Computed values

Sn₃SbAs [R3̄m]; r2SCAN+rVV10; formation energy -0.01 eV/atom
Ti2GeO6 [P42/mnm]; r2SCAN+rVV10; formation energy -2.86 eV/atom
manganese rhodium phosphide (MnRhP) [P6̄2m]; DFT (r2SCAN); formation energy -0.74 eV/atom
yttrium manganese silicide (YMn₂Si₂) [I4/mmm]; DFT (r2SCAN); formation energy -0.63 eV/atom
Co8Pd [I4/mmm]; DFT (r2SCAN); formation energy 0.04 eV/atom
actinium magnesium silver arsenide (Ac₃MgAgAs₄) [R3m]; r2SCAN+rVV10; formation energy -1.34 eV/atom
In₂CuAsSe₂ [I4̄m2]; DFT (r2SCAN); formation energy -0.49 eV/atom
barium lanthanum vanadium oxide (BaLaV₂O₆) [P4/nmm]; hybrid DFT (HSE06); formation energy -3.06 eV/atom
TiWN2 [P4/mmm]; DFT (r2SCAN); formation energy -0.90 eV/atom
Ba3Fe4O9 [Im-3]; r2SCAN+U; formation energy -2.22 eV/atom
ZrRe2B3 [Cmcm]; DFT (r2SCAN); formation energy -0.41 eV/atom
perovskite NiCaH₃; DFT (r2SCAN); formation energy -0.52 eV/atom